Formula	Symmetry	Theory	Remark	Elastic Debye temperature [K]
orthorhombic HfZrTi4V2Si8	#65	PET-OMat-S (machine-learned potential)	-	399.3
orthorhombic Fe2CoNi2	#44	EAM (force field)	-	371.6
monoclinic AlIn3PAs2Sb	#6	DFT-PBE	doubtful	256.3
hexagonal Hf2ZrW3N6	#174	PET-OMat-S (machine-learned potential)	-	493.3